Computed values

compound & space group & method & net magnetization [μ_B/atom] \\
\hline
SrMnCO2 & Pmmm, #47 & DFT-PBEsol & 0.00 \\